[r2SCAN] TiNbZn4 (F-43m), neutral vacancy on the Nb sublattice, 24-atom host supercell: mean outward displacement of first-shell atoms from the defect site = 0.015 Å, maximum host-atom displacement = 0.028 Å
[r2SCAN] Co3Al4 (R3m), (11-20)-oriented surface, 5.4 Å thick layer: total magnetic moment per atom = 0.70 μB per atom
[mBEEF] Ag3Te (P6_3/mmc), (0001)-oriented surface, 9.5 Å thick layer (remark: doubtful: it includes the strain energy of another functional's geometry): specific surface energy = 0.46 J/m2
[HSE06] Sc3GaAl2P6 (C222): calculated bandgap = 0.60 eV